compound, functional, result
cubic tin telluride (100) on top of B1 magnesium oxide (100), r2SCAN+rVV10 with HSE06 band edges, valence band lineup (SnTe measured from MgO) 2.63 eV; conduction band lineup (SnTe measured from MgO) -3.81 eV
orthorhombic tin tungstate (010) on top of cubic gallium phosphide (110), r2SCAN+rVV10 with HSE06 band edges, valence band lineup (SnWO₄ measured from GaP) -0.362 eV; conduction band lineup (SnWO₄ measured from GaP) -0.797 eV